First-principles data

[SCAN+rVV10] CaSnF4 in P4/mmm: calculated bandgap = 3.73 eV
[HISS+SOC] WPtRu in P4/nmm, on the lattice of WPtCu: calculated bandgap = 0.00 eV
[HSE06] GaMoNbSc in P4mm, +1% (110) biaxial strain: calculated bandgap = 0.00 eV
[HSE03] WTiC2 in P-6: calculated bandgap = 0.00 eV
[HSE06] Sn2In7 in P-31m: calculated bandgap = 0.00 eV
[HSE06] AlNi2Mg in P4/mmm, +1.5% [110] uniaxial strain: calculated bandgap = 0.00 eV
[r2SCANh] Cs2CdSnBr6 in Fm-3m, on the lattice of Cs2CdSnCl6: calculated bandgap = 1.67 eV
[evGW0@r2SCAN] Cu3VS3Se in R3m: calculated bandgap = 2.33 eV